When M-YTaO4 (space group C2/c) is calculated with r²SCAN, the strongest infrared line is 547 cm-1, the strongest infrared line's intensity is 1251 km/mol, the total infrared intensity is 6039 km/mol and the highest polar longitudinal frequency is 834 cm-1.

When Ag2Hf(PO4)2 (space group P-3) is calculated with r²SCAN, the strongest infrared line is 956 cm-1, the strongest infrared line's intensity is 5170 km/mol, the total infrared intensity is 10817 km/mol and the highest polar longitudinal frequency is 1219 cm-1.